DFT results

| formula | system | method | remark | total spin moment m$_s$ of the cell [μB] | maximum local spin moment [μB] |
|---|---|---|---|---|---|
| rock-salt cadmium sulfide | antimony dopant on a cadmium site, 25% Sb | r2SCAN meta-GGA | doubtful | 0.352 | 0.098 |